Computed values

ScNi2Si3 (I4/mmm) was studied in r2SCAN, where its highest phonon frequency equals 468 cm-1, its mean phonon frequency equals 261 cm-1, its Debye temperature of the mean phonon frequency equals 500 K, its widest phonon gap equals 14 cm-1, its zero point energy equals 48.5 meV/atom and its isochoric specific heat at 298 K equals 0.525 J/(g K). Within HSE06+SOC, mobile electrons in ZrMo2O8 (#164) is found to have a Seebeck coefficient at 900 K (doping 1e+18 per cm³) of -732 μV/K, a Seebeck coefficient at 900 K (doping 1e+19 per cm³) of -534 μV/K, a Seebeck coefficient at 900 K (doping 1e+20 per cm³) of -337 μV/K and a Seebeck coefficient at 900 K (doping 1e+21 per cm³) of -152 μV/K. Within r²SCAN+U and HSE06, SrNi(SeO4)2 (R-3) is found to have an electronic permittivity of 3.14, an ionic permittivity of 7.01, a refractive index of 1.77, a birefringence of 0.049, a reflectance below the gap of 0.077 and an electronic polarisability of 15.1 Å³ per formula unit. Within r2SCAN, CaZnGe2N4 (#82) (remark: without LO-TO splitting) is found to have a top optical phonon of 775 cm⁻¹.